First-principles data

Compound  Symmetry  Functional  Result
hexagonal Ba3Bi3In  P6_3/m  r²SCAN+rVV10  avg. Bader charge (Ba) 1.30 e; avg. Bader charge (In) 0.16 e; avg. Bader charge (Bi) -1.35 e
trigonal CuPt2Si2Y  P-3m1  r2SCAN meta-GGA  avg. Bader charge (Y) 1.85 e; avg. Bader charge (Pt) -1.88 e; avg. Bader charge (Cu) 0.29 e; avg. Bader charge (Si) 0.81 e